Computed values

Within PBEsol on r2SCAN geometries, Mn dissolved in tungsten (Pm-3n) (remark: the same calculation in r2SCAN missed its lab check on differences between solutes) is found to have an activation energy for vacancy-mediated diffusion at equilibrium, referenced to the most stable site of 6.51 eV.
Dissolved Zr in Re (P63/mmc) was studied in r²SCAN (remark: this method missed its lab check on differences between solutes), where its activation energy for vacancy-mediated diffusion at equilibrium, referenced to the most stable site equals 4.29 eV.
Bi dissolved in molybdenum (Im-3m) was studied in optB86b-vdW on r2SCAN geometries (remark: the same calculation in r2SCAN missed its lab check on differences between solutes), where its activation energy for vacancy-mediated diffusion at equilibrium, referenced to the most stable site equals 3.75 eV.
Y dissolved in copper (Fm-3m) was studied in PBEsol on r2SCAN geometries (remark: the same calculation in r2SCAN missed its lab check on differences between solutes), where its activation energy for vacancy-mediated diffusion at equilibrium, referenced to the most stable site equals 1.40 eV.